Compound; Symmetry; System; Method; Density of states within about 0.4 eV of the Fermi energy [states/eV per atom]
Mg4Au5Al; P4/mmm, #123; neutral missing aluminum atom (VAl), 40-atom host supercell; r²SCAN; 0.258
A15 Mo3Al; Pm-3n; Zn substituting for Al, 1 in 8; r²SCAN; 0.410
Sr2Au6Ge3; P31m, #157; neutral missing gold atom (VAu) (3-fold site), 33-atom host supercell; GGA-PBEsol; 0.393
Ti2Sn; Pnma; -; SG4; 1.030